Simulation summary

r2SCAN-D4//ωB97X-D3(BJ) predicts that the protolytic elimination of HCl from Sn(CH3O)Cl3 + CH3OH to form Sn(CH3O)2Cl2 in the gas phase (remark: the same calculation in ωB97M-V missed its lab check on activation energies; the saddle lies below the separated products) has an enthalpic barrier at 298 K from infinitely separated reactants along the singlet reaction path of 25.3 kJ/mol. HISS predicts that an O vacancy in amorphous In-Ga oxide (In:Ga = 1:5) (remark: a learned potential made the glass; not checked against measurements) has a site-to-site standard deviation of the +2/0 thermodynamic transition level, allowing any energy-lowering hop in each charge state of 0.29 eV. r2SCAN+rVV10 predicts that the reaction Si-C + CH3OH → Si-OCH3 + H-C of one molecule with one Si-C bond in a-SiBCN (8 at.% H, Si28B24N54C8H10 supercell) (at one 1.77 Å bond picked for a low product, with the attacked Si bonded to 2 N and 1 C, and the leaving C to 1 B and 2 Si at angles of 110° and 117° to the bond) (remark: the glass is a bond-switching model; other bonds change too; this glass's gap and easiest reactions may be those of defects; the molecule splits at another bond first; the attacked bond doesn't fully break) has a zero-point contribution to the energy of reaction (referenced to the isolated molecule and pristine glass) of 0.08 eV. DD-RSH-CAM gives P incorporated on the Zn sublattice (P_Zn) in MgZn7Se8 (magnesium zinc selenide) (F-43m) (ordered alloy, 24g site, 4 Se neighbours at a mean 2.46 Å) a maximum stable charge state, q_max of 3 e and a lowest charge state that is stable of -1 e. r2SCAN+rVV10 gives a single Co adatom on Cu(110) under 1.5% of biaxial compression (remark: not checked against measurements) a lowest hopping diffusion barrier of 0.306 eV, a second-lowest directional hopping barrier for surface diffusion of 1.437 eV and an Ea (exchange mechanism, adatom with surface atom) of 0.333 eV. HSE predicts that Al on Y's site next to interstitial H in cubic Y2O3 (Ia-3) (charge +2, spin 1/2, on the Y site with 6 O at a mean 2.28 Å, about C1 symmetry, nucleus: O with 3 Y at 2.25 to 2.35 Å, with the most spin) has an isotropic ¹⁷O HFCC of -42.5 MHz, an anisotropic ¹⁷O hyperfine coupling constant b (A∥ = a + 2b) of -123 MHz, a quadrupolar coupling constant χ of oxygen-17 of -14.8 MHz, an electric field gradient asymmetry parameter of 0.08, a site spin magnetisation (Voronoi-cell integration) of 0.841 electrons and a l = 0 projected spin population in the atom's PAW sphere of 0.011 electrons. RPBE on r2SCAN geometries gives Fe hopping between interstitial positions in tantalum hemicarbide (P-3m1) a local magnetic moment on Fe in the most stable configuration of 1.30 Bohr magnetons. HSE06 on r2SCAN geometries predicts that an O atom (bonded to 2 In and 1 Ga; 3.87 Å from the defect) at interstitial H (charge -1; as a hydroxyl; nearest metals Ga at 2.5 Å, In at 2.6 Å, In at 2.6 Å, Ga at 2.6 Å and In at 3.1 Å) in amorphous oxide with a metal composition of In:Ga:Zn = 3:1:1 (remark: such values missed their lab check; a learned potential made the glass; metals trap two of the electrons, and in HSE06 such forms are almost never as stable as charge +1) has a ¹⁷O quadrupole coupling C_Q (eQV_zz/h) of 5.68 MHz. RPBE//rev-vdW-DF2 predicts that the reaction NiCp2* → Ni(cyclo[CCHCHCHCH])(Cp)* + H* on Ni/Si-terminated NiSi(111) precovered with 5.2 Cl per nm² (1.54 nm² cell) (remark: the layer rearranges into a higher form than its reference, and a lower one may exist; the search may have missed a lower arrangement of the layer; the reactant is unbound in this method, so this means little) has an energy barrier for the surface reaction from the adsorbed initial state of 1.20 eV. RPBE on rescaled r2SCAN geometries predicts that a self-supporting film (orientation (100), thickness 2.93 nm) of hafnium nitride (Fm-3m) (13-layer slab at 300 K, current in the [001] direction) (remark: not checked against measurements) has a ballistic Landauer conductance per width of 35.0 G₀/nm, a Sharvin conductance per unit cross section GSh/A of 0.916 ×10¹⁵ S/m², a ballistic conductance per unit area relative to bulk of 0.879 and an electrical conductivity normalized to the bulk value for the same constant relaxation time of 0.792. GGA-PBEsol gives a kink in the [1-11]-directed step bounding the (110) terrace of tungsten (Im-3m) (for the tungsten atom having 11 neighbors in a 3.28 Å radius, on the unreconstructed high-index (15 10 -3) face with one kink every 10.0 Å and 8.8 Å wide terraces) a displacement Δz from the ideal bulk site along the outward normal of the vicinal surface of 0.00 angstrom, an average change from bulk in the lengths of bonds to neighboring atoms of -0.5 % and an εd − EF (occupied states only) of -2.42 eV. r2SCAN+rVV10 on rescaled rev-vdW-DF2 geometries predicts that the outward O diffusion step at the CoSi2(110) surface terminated by Co and Si (subsurface (up to 2.15 Å deep) → surface, most stable site of each, for the weakest-bound O at 4.9 atoms/nm² (4/cell), others still adsorbed) (remark: not checked against measurements; a whole plane shifted sideways, so it may depend on the slab's size) has an Ea (overall, without ZPE) of 0.77 eV. r2SCAN+rVV10 predicts that a neutral Ga atom on Si's site in hydrogen-terminated 4H-SiC(11-20) surface (periodic cell with a 1.07 nm² cross section) (remark: its k-points omit Γ, so the gap may be too wide) has a highest occupied level of the slab (with Ga in the fifth atomic layer, relative to vacuum) of -5.36 eV, a lowest unoccupied level of the slab (with Ga in the fifth atomic layer, relative to vacuum) of -5.22 eV, a highest occupied level of the slab (with Ga in the top atomic layer, without that site's H, relative to vacuum) of -5.32 eV and a lowest unoccupied level of the slab (with Ga in the top atomic layer, without that site's H, relative to vacuum) of -2.45 eV. HSE gives N incorporated on the O sublattice paired with Ta incorporated on the Hf sublattice (N_O–Ta_Hf) in ferroelectric orthorhombic hafnium oxide (lowest-energy structure taken separately for each charge) (remark: the supercell may bias an open shell's anisotropy; not checked against measurements) a ∂E^f/∂ε_biax, (001) plane, tensile ε > 0, q = +1, EF = VBM of 40 meV/% and a dE_f/dε (uniaxial stress ∥ [100], tensile ε > 0, q = +1, EF = E_VBM) of -8 meV/%. r2SCAN+rVV10 gives the reaction Si-C + H2S → Si-SH + H-C of one molecule with one Si-C bond in amorphous organosilicate dielectric (SiCOH) with a CH2 bridge fraction of 0.25 (model composition Si32C16O48H32) (one bond chosen as representative, 1.85 Å long, coordination 2 O + 2 C at the attacked Si and 2 H + 2 Si at the leaving C, angles to the bond at that C 110°, 110°, 111°) (remark: this method missed its lab check on reaction energies; the glass is a bond-switching model) a reaction Gibbs energy at 25 °C and 1 bar partial pressure of each gas of 0.96 eV, a reaction Gibbs energy at 400 °C and 1 bar partial pressure of each gas of 1.55 eV and a reaction Gibbs energy at 900 °C and 1 bar partial pressure of each gas of 2.29 eV. DD-r2SCAN gives C incorporated on the As sublattice paired with a B vacancy (C_As–V_B) in cubic boron arsenide (lowest-energy structure taken separately for each charge) (remark: not checked against measurements) a relaxation volume in charge state -2 with the Fermi level at the valence band maximum of -12.4 Å³, a relaxation volume at charge -2, Fermi level at the bottom of the conduction band of -10.4 Å³, a min. slope of formation energy vs. (001) biaxial tensile strain across orientational variants of the defect, q = -2, EF = VBM of 148 meV/%, a max. slope of formation energy vs. (001) biaxial tensile strain across orientational variants of the defect, q = -2, EF = VBM of 224 meV/%, a strain sensitivity of the defect formation energy under [110] uniaxial tensile stress, signed minimum over orientations (q = -2, Fermi level at VBM) of 33 meV/% and a formation energy change per unit tensile strain under [110] uniaxial stress, highest value over orientations, q = -2, EF at the valence band maximum of 188 meV/%. HSE predicts that vanadium incorporated on the Mg sublattice in magnesium oxide (net magnetization 0 μB (q = +3), 1 μB (q = +2)) has a mass-weighted displacement ΔQ between charge states +3 and +2 of 1.10 amu^½ Å and a peak atomic displacement for the +3/+2 charge-state pair of 0.10 angstrom. detailed balance with unit sticking on r2SCAN+rVV10//rev-vdW-DF2 gives Al(EtCp)Cl2 adsorbed on Al/Ru-terminated RuAl(110) (remark: the same calculation in rev-vdW-DF2 missed its lab check on binding energies; an adsorbate's ring lies on the surface, and has nearly left its metal; the slab's lower magnetic state isn't used) a log10 of the desorption rate constant in s⁻¹ at 200 °C of -20.1, a log10 of the desorption rate constant in s⁻¹ at 300 °C of -13.2 and a log10 of the desorption rate constant in s⁻¹ at 400 °C of -8.4. PBE0-D3(BJ)/SMD//B3LYP-D4 predicts that the aqueous cleavage of the Si-N bond of SiF2-NH in the ring SiF2NH(SiH2NH)3 (a cluster model of silicon nitride) by HF2⁻ (3 further explicit waters, etchant at 1 mol/L, an alternative to the lowest path found, associative path) (remark: this method missed its lab check; ωB97M-V's Si-N barriers are far below those from measured etch rates) has a Gibbs free energy barrier at 25 °C (largest rise from the reactants or any preceding minimum) of 38.4 kJ/mol. r2SCAN with semicore states predicts that a Zn atom (bonded to 4 O at 1.90 to 2.21 Å) in amorphous GaZnO_x (Ga/Zn = 1/2) (undefected host, quenched structure no. 3) (remark: such values missed their lab check; a learned potential made the glass; the sign means little, as η is near 1) has a ⁶⁷Zn C_Q of -27.4 MHz. r2SCAN+rVV10 predicts that H-passivated Ge(110) (one H per top Ge atom) in which 4.4 H/nm² have been swapped for Br (lateral cell area of 1.36 nm²) (remark: this method missed its lab check on level shifts) has an energy of the highest occupied electronic state in the slab's upper half, with the vacuum level at zero of -5.46 eV and a conduction band minimum of the slab's upper half relative to vacuum of -4.41 eV. PBEsol ΔSCF on r2SCAN geometries gives an O atom (bonded to 3 Ti at 2.20 to 2.27 Å and 2 Zr at 2.30 to 2.37 Å; 3.0 Å from the defect's centre; 1.4 Å outside the electrode's outer plane that the polarization points away from) at N on O's site (1.3 Å outside the electrode's outer plane that the polarization points away from) in a stack of TiN(111)/Hf0.5Zr0.5O2 (orthorhombic)/TiN(111) + 5.6 O/nm² (remark: atoms' shifts narrowly missed their lab check; one small model of the interface; the oxide has a head-to-head domain wall; the oxide's binding energies are probably too high) a Fermi-level-referenced O 1s binding energy (calibrated with one measured line) of 531.42 eV. r2SCAN on HSE06 geometries gives a Ge vacancy paired with H at an interstitial site (V_Ge–H_i) in alpha-quartz germanium dioxide (P3_121) (charge 0, spin 1/2, about C1 symmetry, nucleus: O with 1 O at 1.45 Å and 1 Ge at 1.81 Å, part of the defect, 2.93 Å from the atom with the most spin) a quadrupolar coupling constant χ of oxygen-17 of -18.1 MHz and a site spin magnetisation (Voronoi-cell integration) of 0.000 electrons. RPBE on rescaled rev-vdW-DF2 geometries gives a single Ir-for-Si substitution in the top atomic plane of the Si/Ti-terminated C54-TiSi2(131) slab (crystal axes a, b, c in order of increasing length) (remark: the same calculation in rev-vdW-DF2 missed its lab check on pure metals; metastable, as a structure with a displaced host atom lies lower) a substitution energy of Ir for Si relative to bulk Ir and bulk Si of 0.45 eV and a segregation energy E_seg with respect to the same type of site at a depth of 4.6 Å (negative if this site is favoured) of -0.46 eV. HSE06 ΔSCF on r2SCAN+rVV10 geometries gives a C atom (in C4H12NSi; bonded to 2 H, N and C; one of 2 alike) of reacted SiH2(NEt2)2 (split into C4H12NSi (on Si) and C4H10N (on Si)) on clean (100) surface of silicon with p(2×2) ordering of buckled dimers (adsorption density 0.42 nm⁻²) (remark: not checked against measurements; other products may be lower) a C 1s core-electron binding-energy shift referenced to the C with 2 H, N and C neighbours in gas-phase bis(diethylamino)silane of -0.02 eV. PBEsol on HSE06 geometries gives Sc incorporated on the Al sublattice paired with an Al vacancy (Sc_Al–V_Al) in aluminum nitride (charge -2, spin 1/2, about C1 symmetry, nucleus: Sc with 5 N at 1.93 to 2.72 Å, part of the defect, 4.36 Å from the atom with the most spin) (remark: not checked against measurements) a CQ(⁴⁵Sc) of -31.4 MHz. RPBE//r2SCAN+rVV10 gives the reaction 1/2 Cl2(g) → Cl(surface) on Cl-covered Rh(111) at a coverage of 1.3 Cl atoms/nm², starting from the clean surface (lateral cell area of 0.75 nm²) (remark: r2SCAN+rVV10 missed its lab check; its electronic state is in doubt; r2SCAN+rVV10's magnetism here may be an artefact) an avg. reaction energy, zero to current coverage of -1.64 eV. HSE gives an O atom (bonded to 2 Si at 1.65 to 1.72 Å and 1 Hf at 2.40 Å; 3.5 Å from the defect's centre; 1.5 Å into the amorphous SiO2 from the interface) at interstitial H (charge +1; 0.9 Å into the amorphous SiO2 from the interface) in a stack of amorphous SiO2 capped with amorphous HfO2 (remark: one small model of the interface) an IAO atomic charge of oxygen in the electronic ground state of -0.88 e. DD-RSH-CAM gives Ge incorporated on the As sublattice (Ge_As) in luzonite AlAs4Ga3 (P-43m) (ordered alloy) (remark: may be too deep; this method missed its lab check) a (0/−) thermodynamic transition level above the valence band edge of 0.35 eV and a (0/−) thermodynamic transition level below the conduction band edge of 1.55 eV. r2SCAN molecular dynamics gives one impact of a neutral 50 eV Ar atom on rearranged form of amorphous Si3N4 with F and NH (incident at 75° from the normal, on a line that passes 1.95 Å from F 0.4 Å below the top and 1.99 Å from H 0.7 Å above the top, slab at 0 K) (remark: one trajectory, not a mean; a learned potential made the glass) a kinetic energy of the remaining atoms at the end of the simulation (256 fs) of 1.56 eV, a net potential energy gained by the end of the 256 fs simulation of 4.43 eV and an energy dissipated by the damping representing the surrounding solid by the end of the 256 fs run of 2.85 eV. r2SCAN with semicore states predicts that a Ga atom (bonded to 6 O at 1.91 to 2.20 Å) in amorphous Ga2O3 (undefected host, quenched structure no. 5) (remark: such values missed their lab check; a learned potential made the glass) has a NQCC C_Q for Ga-71 of -17.3 MHz. ωB97M-V/SMD//B3LYP-D4 gives the aqueous cleavage of the Al-O bond of Al(OH)2(H2O)-OSi(OH)3 (a cluster model of a silicate of Al) by two HF (extra explicit H2O: 3, etchant: 1 mol/L, preassociated, pathway: metal binds incoming ligand first) (remark: this method missed its lab check; includes the metal's uptake of water; the metal may hold too few waters; forms with a further bridge, which can be much lower, were left out) an E_elec(RC) rel. to isolated reactants of -124.9 kJ/mol and an electronic energy of INT1 (scissile bond intact, new group other than water bound to the metal) relative to the isolated reactants of -166.2 kJ/mol.